4H-SiC (P6_3mc, #186), Sc_{Si}-P_{C} complex, S = 1/2 defect in 4H, Q = +1, occupying C_k and Si_k, ~Cs symmetry; PBEsol on HSE06 geometries; total spin-up minus spin-down population of the C atoms 0.83 electrons; total spin-up minus spin-down population of the P atoms 0.01 electrons; total spin-up minus spin-down population of the Sc atoms 0.08 electrons; total spin-up minus spin-down population of the Si atoms 0.08 electrons
cubic diamond (C), Nb_{C} defect, S = 1 center with charge -1, pseudo-T_d symmetry; DD-PBE0 on HSE06 geometries; total spin-up minus spin-down population of the C atoms 0.77 electrons; total spin-up minus spin-down population of the Nb atoms 1.23 electrons